Calculated properties

gas-phase reaction Rh(EtCp)(CO)2 + OH ⟶ Rh(cyclo[C(CH2CH2)CHCHCHCH])(CO)2 + H2O, an abstraction by transition-state theory with Eckart tunneling on PBE0-D3(BJ)//ωB97X-D3(BJ) (remark: not checked against measurements) → log10 of the rate constant in cm³ molecule⁻¹ s⁻¹ (100 °C, high-pressure limit) -11.2, log10 of the rate constant in cm³ molecule⁻¹ s⁻¹ (200 °C, high-pressure limit) -11.7, log10 of the rate constant in cm³ molecule⁻¹ s⁻¹ (300 °C, high-pressure limit) -12.0, log10 of the rate constant in cm³ molecule⁻¹ s⁻¹ (400 °C, high-pressure limit) -12.1
bimolecular gas-phase abstraction step H + Ti(CH3)Cl3 → Ti(CH2)Cl3 + H2 by transition-state theory with Eckart tunneling on PW6B95-D3(BJ)//ωB97X-D3(BJ) (remark: not checked against measurements) → log10 of the rate constant in cm³ molecule⁻¹ s⁻¹ (100 °C, high-pressure limit) -13.1, log10 of the rate constant in cm³ molecule⁻¹ s⁻¹ (200 °C, high-pressure limit) -12.6, log10 of the rate constant in cm³ molecule⁻¹ s⁻¹ (300 °C, high-pressure limit) -12.2, log10 of the rate constant in cm³ molecule⁻¹ s⁻¹ (400 °C, high-pressure limit) -12.0
MoOCl4(g) + CH3C(O)OH(g) → MoO(CH3C(O)O)Cl3(g) + HCl(g) by transition-state theory with Eckart tunneling on PBE0-D3(BJ)//ωB97X-D3(BJ) (remark: the same calculation in ωB97M-V missed its lab check on rates; overstated, as the saddle lies below the reactants) → log10 of the rate constant in cm³ molecule⁻¹ s⁻¹ (100 °C, high-pressure limit) -13.7, log10 of the rate constant in cm³ molecule⁻¹ s⁻¹ (200 °C, high-pressure limit) -13.9, log10 of the rate constant in cm³ molecule⁻¹ s⁻¹ (300 °C, high-pressure limit) -14.0, log10 of the rate constant in cm³ molecule⁻¹ s⁻¹ (400 °C, high-pressure limit) -14.0
protonolysis reaction Ta(CH3)3Cl2(g) + HCOOH(g) → Ta(HCOO)(CH3)2Cl2(g) + CH4(g) by transition-state theory with Eckart tunneling on PW6B95-D3(BJ)//ωB97X-D3(BJ) (remark: the same calculation in ωB97M-V missed its lab check on rates) → log10 of the rate constant in cm³ molecule⁻¹ s⁻¹ (100 °C, high-pressure limit) -17.6, log10 of the rate constant in cm³ molecule⁻¹ s⁻¹ (200 °C, high-pressure limit) -17.2, log10 of the rate constant in cm³ molecule⁻¹ s⁻¹ (300 °C, high-pressure limit) -16.9, log10 of the rate constant in cm³ molecule⁻¹ s⁻¹ (400 °C, high-pressure limit) -16.6
the gas-phase protolysis SnHCl3 + H2 → SnH2Cl2 + HCl by transition-state theory with Eckart tunneling on PW6B95-D3(BJ)//ωB97X-D3(BJ) (remark: the same calculation in ωB97M-V missed its lab check on rates) → log10 of the rate constant in cm³ molecule⁻¹ s⁻¹ (100 °C, high-pressure limit) -36.9, log10 of the rate constant in cm³ molecule⁻¹ s⁻¹ (200 °C, high-pressure limit) -31.5, log10 of the rate constant in cm³ molecule⁻¹ s⁻¹ (300 °C, high-pressure limit) -28.0, log10 of the rate constant in cm³ molecule⁻¹ s⁻¹ (400 °C, high-pressure limit) -25.5
the gas-phase ligand exchange Sb(N(CH3)2)3 + SiH2Cl2 → Sb(N(CH3)2)2Cl + SiH2ClN(CH3)2 by transition-state theory with Eckart tunneling on r2SCAN-D4//ωB97X-D3(BJ) (remark: not checked against measurements; part of the path wasn't followed, so the barrier may be higher; a lower saddle may exist; overstated, as the saddle lies below the reactants) → log10 of the rate constant in cm³ molecule⁻¹ s⁻¹ (100 °C, high-pressure limit) -18.3, log10 of the rate constant in cm³ molecule⁻¹ s⁻¹ (200 °C, high-pressure limit) -17.9, log10 of the rate constant in cm³ molecule⁻¹ s⁻¹ (300 °C, high-pressure limit) -17.6, log10 of the rate constant in cm³ molecule⁻¹ s⁻¹ (400 °C, high-pressure limit) -17.4
gas-phase protolytic ligand exchange between Ga(CH3)3 and (CH3)2NNH2 forming Ga(CH3N(CH3)NH)(CH3)2 and CH4 by transition-state theory with Eckart tunneling on r2SCAN-D4//ωB97X-D3(BJ) (remark: the same calculation in ωB97M-V missed its lab check on rates) → log10 of the rate constant in cm³ molecule⁻¹ s⁻¹ (100 °C, high-pressure limit) -20.2, log10 of the rate constant in cm³ molecule⁻¹ s⁻¹ (200 °C, high-pressure limit) -19.2, log10 of the rate constant in cm³ molecule⁻¹ s⁻¹ (300 °C, high-pressure limit) -18.5, log10 of the rate constant in cm³ molecule⁻¹ s⁻¹ (400 °C, high-pressure limit) -17.9
the gas-phase protolysis SiH(N(CH3)2)(OH)2 + H2O → Si(N(CH3)2)(OH)3 + H2 by transition-state theory with Eckart tunneling on CCSD(T)//ωB97X-D3(BJ) (remark: the same calculation in ωB97M-V missed its lab check on rates) → log10 of the rate constant in cm³ molecule⁻¹ s⁻¹ (100 °C, high-pressure limit) -32.9, log10 of the rate constant in cm³ molecule⁻¹ s⁻¹ (200 °C, high-pressure limit) -29.1, log10 of the rate constant in cm³ molecule⁻¹ s⁻¹ (300 °C, high-pressure limit) -26.5, log10 of the rate constant in cm³ molecule⁻¹ s⁻¹ (400 °C, high-pressure limit) -24.7
formation of Rh(CH2CHCH2)(NH2)2(CO) from Rh(CH2CHCH2)(CO) and N2H4 by gas-phase oxidative addition by transition-state theory with Eckart tunneling on ωB97M-V//ωB97X-D3(BJ) (remark: this method missed its lab check on rates; spin-contaminated; may be far slower at low pressure) → log10 of the rate constant in cm³ molecule⁻¹ s⁻¹ (100 °C, high-pressure limit) -25.5, log10 of the rate constant in cm³ molecule⁻¹ s⁻¹ (200 °C, high-pressure limit) -23.2, log10 of the rate constant in cm³ molecule⁻¹ s⁻¹ (300 °C, high-pressure limit) -21.6, log10 of the rate constant in cm³ molecule⁻¹ s⁻¹ (400 °C, high-pressure limit) -20.5
formation of IrH(CH3O)Cl(CO)3 from IrCl(CO)3 and CH3OH by gas-phase oxidative addition by transition-state theory with Eckart tunneling on PW6B95-D3(BJ)//ωB97X-D3(BJ) (remark: the same calculation in ωB97M-V missed its lab check on rates; may be far slower at low pressure) → log10 of the rate constant in cm³ molecule⁻¹ s⁻¹ (100 °C, high-pressure limit) -38.3, log10 of the rate constant in cm³ molecule⁻¹ s⁻¹ (200 °C, high-pressure limit) -33.3, log10 of the rate constant in cm³ molecule⁻¹ s⁻¹ (300 °C, high-pressure limit) -29.9, log10 of the rate constant in cm³ molecule⁻¹ s⁻¹ (400 °C, high-pressure limit) -27.5
gas-phase abstraction from In(CH3)3 by CF3 to form In(CH2)(CH3)2 and CHF3 by transition-state theory with Eckart tunneling on r2SCAN-D4//ωB97X-D3(BJ) → log10 of the rate constant in cm³ molecule⁻¹ s⁻¹ (100 °C, high-pressure limit) -16.4, log10 of the rate constant in cm³ molecule⁻¹ s⁻¹ (200 °C, high-pressure limit) -16.1, log10 of the rate constant in cm³ molecule⁻¹ s⁻¹ (300 °C, high-pressure limit) -15.9, log10 of the rate constant in cm³ molecule⁻¹ s⁻¹ (400 °C, high-pressure limit) -15.6
protonolysis reaction AlH2(C2H5)(g) + H2(g) → AlH3(g) + C2H6(g) by transition-state theory with Eckart tunneling on PBE0-D3(BJ)//ωB97X-D3(BJ) (remark: the same calculation in ωB97M-V missed its lab check on rates) → log10 of the rate constant in cm³ molecule⁻¹ s⁻¹ (100 °C, high-pressure limit) -23.7, log10 of the rate constant in cm³ molecule⁻¹ s⁻¹ (200 °C, high-pressure limit) -21.4, log10 of the rate constant in cm³ molecule⁻¹ s⁻¹ (300 °C, high-pressure limit) -19.8, log10 of the rate constant in cm³ molecule⁻¹ s⁻¹ (400 °C, high-pressure limit) -18.7
metathesis reaction SiH2(OCH3)2 + BH3 → SiH3OCH3 + BH2OCH3 in the gas phase by transition-state theory with Eckart tunneling on PBE0-D3(BJ)//ωB97X-D3(BJ) (remark: not checked against measurements; overstated, as the saddle lies below the reactants) → log10 of the rate constant in cm³ molecule⁻¹ s⁻¹ (100 °C, high-pressure limit) -10.6, log10 of the rate constant in cm³ molecule⁻¹ s⁻¹ (200 °C, high-pressure limit) -11.3, log10 of the rate constant in cm³ molecule⁻¹ s⁻¹ (300 °C, high-pressure limit) -11.7, log10 of the rate constant in cm³ molecule⁻¹ s⁻¹ (400 °C, high-pressure limit) -12.0
protonolysis reaction WO(NH2)2Cl2(g) + NH3(g) → WO(NH2)3Cl(g) + HCl(g) by transition-state theory with Eckart tunneling on PW6B95-D3(BJ)//ωB97X-D3(BJ) (remark: the same calculation in ωB97M-V missed its lab check on rates) → log10 of the rate constant in cm³ molecule⁻¹ s⁻¹ (100 °C, high-pressure limit) -19.4, log10 of the rate constant in cm³ molecule⁻¹ s⁻¹ (200 °C, high-pressure limit) -18.2, log10 of the rate constant in cm³ molecule⁻¹ s⁻¹ (300 °C, high-pressure limit) -17.3, log10 of the rate constant in cm³ molecule⁻¹ s⁻¹ (400 °C, high-pressure limit) -16.7
the gas-phase protolysis VOCl3 + CH3CH(CH3)OH → VO(CH3CH(CH3)O)Cl2 + HCl by transition-state theory with Eckart tunneling on ωB97M-V//ωB97X-D3(BJ) (remark: this method missed its lab check on rates) → log10 of the rate constant in cm³ molecule⁻¹ s⁻¹ (100 °C, high-pressure limit) -19.5, log10 of the rate constant in cm³ molecule⁻¹ s⁻¹ (200 °C, high-pressure limit) -18.7, log10 of the rate constant in cm³ molecule⁻¹ s⁻¹ (300 °C, high-pressure limit) -18.1, log10 of the rate constant in cm³ molecule⁻¹ s⁻¹ (400 °C, high-pressure limit) -17.6
metathesis reaction WO2Cl2 + SiH(CH3)3 → WH(O)2Cl + SiCl(CH3)3 in the gas phase by transition-state theory with Eckart tunneling on r2SCAN-D4//ωB97X-D3(BJ) (remark: not checked against measurements) → log10 of the rate constant in cm³ molecule⁻¹ s⁻¹ (100 °C, high-pressure limit) -25.6, log10 of the rate constant in cm³ molecule⁻¹ s⁻¹ (200 °C, high-pressure limit) -23.3, log10 of the rate constant in cm³ molecule⁻¹ s⁻¹ (300 °C, high-pressure limit) -21.9, log10 of the rate constant in cm³ molecule⁻¹ s⁻¹ (400 °C, high-pressure limit) -20.8
the gas-phase reaction Ru(cyclo[CHCHCHCHN])(EtCp) + Si(OH)3(Si(OH)3) → Ru(Si(OH)3)(EtCp) + Si(OH)3(cyclo[NCHCHCHCH]), second reactant: a molecular model of an oxygen vacancy, which is an Si-Si bond; surface modeled: silica by transition-state theory with Eckart tunneling on PW6B95-D3(BJ)//ωB97X-D3(BJ) (remark: not checked against measurements; in ωB97M-V at 300 °C it's limited by the products' separation, so only an upper bound; the new group bends back onto the metal, which a surface may not allow; another of the model's groups binds in the highest saddle, which may lie too low) → log10 of the rate constant in cm³ molecule⁻¹ s⁻¹ (100 °C, high-pressure limit) -28.5, log10 of the rate constant in cm³ molecule⁻¹ s⁻¹ (200 °C, high-pressure limit) -24.3, log10 of the rate constant in cm³ molecule⁻¹ s⁻¹ (300 °C, high-pressure limit) -21.6, log10 of the rate constant in cm³ molecule⁻¹ s⁻¹ (400 °C, high-pressure limit) -20.5
gas-phase silylation Ir(hfac)(CO)2 + SiH4 → Ir(SiH3)(CO)2 + Hhfac, Hhfac: hexafluoroacetylacetone (enol), hfac: hexafluoroacetylacetonate by transition-state theory with Eckart tunneling on PBE0-D3(BJ)//ωB97X-D3(BJ) (remark: not checked against measurements) → log10 of the rate constant in cm³ molecule⁻¹ s⁻¹ (100 °C, high-pressure limit) -23.6, log10 of the rate constant in cm³ molecule⁻¹ s⁻¹ (200 °C, high-pressure limit) -20.3, log10 of the rate constant in cm³ molecule⁻¹ s⁻¹ (300 °C, high-pressure limit) -18.8, log10 of the rate constant in cm³ molecule⁻¹ s⁻¹ (400 °C, high-pressure limit) -17.9
gas-phase reaction MoCp2 + Si(OOH)(OSiH3)3 → MoH(OOSi(OSiH3)3)Cp2, second reactant: a molecular model of a hydroperoxide; surface modeled: silica by transition-state theory with Eckart tunneling on PBE0-D3(BJ)//ωB97X-D3(BJ) (remark: not checked against measurements; needs a change of spin, so may be far slower; another path, which needs no crossing of spins, may set the rate) → log10 of the rate constant in cm³ molecule⁻¹ s⁻¹ (100 °C, singlet path, high-pressure limit) -19.6, log10 of the rate constant in cm³ molecule⁻¹ s⁻¹ (200 °C, singlet path, high-pressure limit) -19.2, log10 of the rate constant in cm³ molecule⁻¹ s⁻¹ (300 °C, singlet path, high-pressure limit) -18.9, log10 of the rate constant in cm³ molecule⁻¹ s⁻¹ (400 °C, singlet path, high-pressure limit) -18.7
gas-phase abstraction from PtCl2(CO)2 by GeH3 to form PtCl(CO)2 and GeH3Cl by transition-state theory with Eckart tunneling on CCSD(T)//ωB97X-D3(BJ) (remark: not checked against measurements; overstated, as the saddle lies below the reactants; strong spin-orbit coupling is left out; its basis overbinds saddles with such heavy atoms, so the barrier is probably too low) → log10 of the rate constant in cm³ molecule⁻¹ s⁻¹ (100 °C, high-pressure limit) -10.6, log10 of the rate constant in cm³ molecule⁻¹ s⁻¹ (200 °C, high-pressure limit) -11.2, log10 of the rate constant in cm³ molecule⁻¹ s⁻¹ (300 °C, high-pressure limit) -11.6, log10 of the rate constant in cm³ molecule⁻¹ s⁻¹ (400 °C, high-pressure limit) -11.8
gas-phase protolytic ligand exchange between Al(CH3)2Cl and (CH3)3CNH2 forming Al((CH3)3CNH)(CH3)Cl and CH4 by transition-state theory with Eckart tunneling on ωB97M-V//ωB97X-D3(BJ) (remark: this method missed its lab check on rates) → log10 of the rate constant in cm³ molecule⁻¹ s⁻¹ (100 °C, high-pressure limit) -17.3, log10 of the rate constant in cm³ molecule⁻¹ s⁻¹ (200 °C, high-pressure limit) -17.0, log10 of the rate constant in cm³ molecule⁻¹ s⁻¹ (300 °C, high-pressure limit) -16.8, log10 of the rate constant in cm³ molecule⁻¹ s⁻¹ (400 °C, high-pressure limit) -16.5
the gas-phase reaction MoH2Cp2 + SiF(OSiH3)3 → MoH2CpF + Si(OSiH3)3(cyclo[CHCHCHCHCH]), second reactant: a molecular model of a fluoride; surface modeled: silica by transition-state theory with Eckart tunneling on PBE0-D3(BJ)//ωB97X-D3(BJ) (remark: not checked against measurements) → log10 of the rate constant in cm³ molecule⁻¹ s⁻¹ (100 °C, high-pressure limit) -45.0, log10 of the rate constant in cm³ molecule⁻¹ s⁻¹ (200 °C, high-pressure limit) -39.1, log10 of the rate constant in cm³ molecule⁻¹ s⁻¹ (300 °C, high-pressure limit) -35.2, log10 of the rate constant in cm³ molecule⁻¹ s⁻¹ (400 °C, high-pressure limit) -32.5
gas-phase ligand exchange Pt(CH3)3Cp + SiH3N(CH3)2 → Pt(N(CH3)2)(CH3)2Cp + SiH3CH3 by transition-state theory with Eckart tunneling on PW6B95-D3(BJ)//ωB97X-D3(BJ) (remark: not checked against measurements) → log10 of the rate constant in cm³ molecule⁻¹ s⁻¹ (100 °C, high-pressure limit) -42.9, log10 of the rate constant in cm³ molecule⁻¹ s⁻¹ (200 °C, high-pressure limit) -37.5, log10 of the rate constant in cm³ molecule⁻¹ s⁻¹ (300 °C, high-pressure limit) -33.9, log10 of the rate constant in cm³ molecule⁻¹ s⁻¹ (400 °C, high-pressure limit) -31.3
gas-phase protolysis Ir(acac)(cod) + (CH3)2NNH2 → Ir(CH3N(CH3)NH)(cod) + Hacac, Hacac: acetylacetone (enol), acac: acetylacetonate, cod: 1,5-cyclooctadiene by transition-state theory with Eckart tunneling on ωB97M-V//ωB97X-D3(BJ) (remark: this method missed its lab check on rates) → log10 of the rate constant in cm³ molecule⁻¹ s⁻¹ (100 °C, high-pressure limit) -25.9, log10 of the rate constant in cm³ molecule⁻¹ s⁻¹ (200 °C, high-pressure limit) -23.8, log10 of the rate constant in cm³ molecule⁻¹ s⁻¹ (300 °C, high-pressure limit) -22.4, log10 of the rate constant in cm³ molecule⁻¹ s⁻¹ (400 °C, high-pressure limit) -21.4